DFT results

Q: What does r2SCAN give for O interstitial defect in the vicinity of the orthorhombic Hf₀.₅Zr₀.₅O₂(100)/a-SiO₂ interface (distance to interface 1 = 4.4 Å, in a-SiO₂, CN(Si) = 2 at q = 0, CN(Si) = 2 at q = -2) (remark: one site in one model; the defect moves or rebonds away from this site; the same calculation in HSE06 missed its lab check)?
A: The ε(0/-1) − E_VBM (orthorhombic Hf₀.₅Zr₀.₅O₂) is 2.08 eV.